Calculated properties

rMS-RPBEl gives In-site Zn (Zn_In) (next to 2 Ir) in In4IrSr in Pmma, No. 51 (1-in-16 replacement) a density of states within about 0.4 eV of the Fermi energy of 0.355 states/eV per atom.
r²SCAN gives a neutral P vacancy defect (Vac_P) (4-fold site) in MnNi4P3Y2 in P-4m2, No. 115 (40 atoms per supercell) a density of states within about 0.4 eV of the Fermi energy of 0.577 states/eV per atom, a spin polarization near the Fermi level of 1.09 %, a net spin magnetization integrated over the cell of 15.37 Bohr magnetons and a maximum atom-resolved spin moment of 3.715 Bohr magnetons.
GGA-PBEsol gives Mo-site Pb (Pb_Mo) in ordered W0.8Mo0.2 in I4/m, No. 87 (1-in-5 replacement) a density of states within about 0.4 eV of the Fermi energy of 0.497 states/eV per atom.
rVV10 gives TaSiTe in P4/nmm a density of states within about 0.4 eV of the Fermi energy of 0.444 states/eV per atom.
r²SCAN-L predicts that Nb-site W (W_Nb) in Cr3Si-type Nb3Rh (1-in-24 replacement) has a density of states within about 0.4 eV of the Fermi energy of 0.931 states/eV per atom.
GGA-PBEsol gives the neutral N self-interstitial (N_i) in C2Hf3N2Ti in C2/m, No. 12 (48 atoms per supercell) a density of states within about 0.4 eV of the Fermi energy of 0.280 states/eV per atom.
HSE gives C-site B (B_C) (next to 1 Hf and 5 Ti) in C4Hf2Ti3 in C2/m, No. 12 (1-in-12 replacement) a density of states within about 0.4 eV of the Fermi energy of 0.209 states/eV per atom.
r²SCAN predicts that Ru substituting for Ge in Ni2Ge in P63/mmc (1 in 12) has a density of states within about 0.4 eV of the Fermi energy of 0.618 states/eV per atom, a spin polarization near the Fermi level of -6.25 %, a net spin magnetization integrated over the cell of 3.398 Bohr magnetons and a maximum atom-resolved spin moment of 1.557 Bohr magnetons.
r²SCAN predicts that La-site Hf (Hf_La) in AuLaPd2 in Pmma, No. 51 (1-in-8 replacement) has a density of states within about 0.4 eV of the Fermi energy of 0.382 states/eV per atom.
GGA-PBEsol gives a neutral Ga vacancy defect (Vac_Ga) (site 3 of 3) in AuGa3Ni4 in P4/mmm, No. 123 (32 atoms per supercell) a density of states within about 0.4 eV of the Fermi energy of 0.491 states/eV per atom.
r²SCAN gives ordered Ti5Ge1.5Si1.5 in Amm2, No. 38 a density of states within about 0.4 eV of the Fermi energy of 0.652 states/eV per atom.
GGA-PBEsol predicts that Al2GdSi2 in P-3m1, No. 164 has a density of states within about 0.4 eV of the Fermi energy of 0.684 states/eV per atom, a spin polarization near the Fermi level of -53.59 % and a maximum atom-resolved spin moment of 6.962 Bohr magnetons.
r²SCAN gives a neutral Ta vacancy defect (Vac_Ta) (site 1 of 4) in RuTa15 in Pm-3m, No. 221 (32 atoms per supercell) a density of states within about 0.4 eV of the Fermi energy of 1.051 states/eV per atom.
LDA (VWN) predicts that Ta at a substitutional site (Ta_Ti) (site 1 of 2) in Ti in C2/m, No. 12 (1-in-36 replacement) has a density of states within about 0.4 eV of the Fermi energy of 1.524 states/eV per atom.
r²SCAN gives Ge6SiSn5 in P1, No. 1 a density of states within about 0.4 eV of the Fermi energy of 0.080 states/eV per atom.
r²SCAN gives AlHf9In2 in P4/mmm, No. 123 a density of states within about 0.4 eV of the Fermi energy of 0.789 states/eV per atom.
vdW-DF3-opt2 predicts that a neutral Te vacancy defect (Vac_Te) in AsTeY in P4/nmm, No. 129 (48 atoms per supercell) has a density of states within about 0.4 eV of the Fermi energy of 0.249 states/eV per atom.
DFT-LDA gives Ga3Hf4Pt in Pmm2, No. 25 a density of states within about 0.4 eV of the Fermi energy of 0.594 states/eV per atom.
GGA-PBEsol gives N-site P (P_N) (site 5 of 5) in C2Hf4N5Zr3 in I4mm, No. 107 (doped with 20% phosphorus) a density of states within about 0.4 eV of the Fermi energy of 0.290 states/eV per atom.
r²SCAN predicts that Cr substituting for Nb in ZrNbV2Ge2 in P4mm (1 in 4) has a density of states within about 0.4 eV of the Fermi energy of 0.502 states/eV per atom, a spin polarization near the Fermi level of 8.12 %, a net spin magnetization integrated over the cell of 2.655 Bohr magnetons and a maximum atom-resolved spin moment of 3.354 Bohr magnetons.
r²SCAN predicts that BaGa2Ge2 in Cmcm, No. 63 has a density of states within about 0.4 eV of the Fermi energy of 0.146 states/eV per atom.
MVS predicts that C2MoN2Ru2V5 in C2, No. 5 has a density of states within about 0.4 eV of the Fermi energy of 0.654 states/eV per atom.
DFT-LDA predicts that L12 TiIr3 in Pm-3m has a density of states within about 0.4 eV of the Fermi energy of 0.739 states/eV per atom.
HISS predicts that a neutral Pt-on-Ga antisite (5-fold site) in La2Pt4Ga3Si in P-4m2 (30-atom cell) has a density of states within about 0.4 eV of the Fermi energy of 0.424 states/eV per atom.
HSE predicts that Fe11Si5 in Pm-3m, No. 221 has a density of states within about 0.4 eV of the Fermi energy of 0.406 states/eV per atom, a spin polarization near the Fermi level of -46.51 % and a maximum atom-resolved spin moment of 3.081 Bohr magnetons.
r²SCAN+rVV10 gives a neutral Co vacancy defect (Vac_Co) in Al3CoTa2 in P63/mmc, No. 194 (36 atoms per supercell) a density of states within about 0.4 eV of the Fermi energy of 0.671 states/eV per atom.
r²SCAN predicts that a neutral Mo-on-Nb antisite defect (Mo_Nb) (next to 6 Mo, 6 Nb and 2 Pt) in Mo5Nb6Pt in C2/m, No. 12 (24 atoms per supercell) has a density of states within about 0.4 eV of the Fermi energy of 0.586 states/eV per atom.
N12 gives As2P3SSc6 in P-1, No. 2 a density of states within about 0.4 eV of the Fermi energy of 0.228 states/eV per atom.
GGA-PBEsol gives PScSeZr in R3m, No. 160 a density of states within about 0.4 eV of the Fermi energy of 0.324 states/eV per atom.
rMS-RPBEl predicts that Zr2TiSn in P4/mmm has a density of states within about 0.4 eV of the Fermi energy of 1.260 states/eV per atom.
HSE gives Rh3Sn5Y2 in Cmc21, No. 36 a density of states within about 0.4 eV of the Fermi energy of 0.340 states/eV per atom.
r²SCAN+rVV10 predicts that Te-site Sb (Sb_Te) (site 1 of 3) in Mo2S5Te3V2 in P3m1, No. 156 (1-in-9 replacement) has a density of states within about 0.4 eV of the Fermi energy of 0.344 states/eV per atom, a spin polarization near the Fermi level of -8.52 %, a net spin magnetization integrated over the cell of 5.948 Bohr magnetons and a maximum atom-resolved spin moment of 1.115 Bohr magnetons.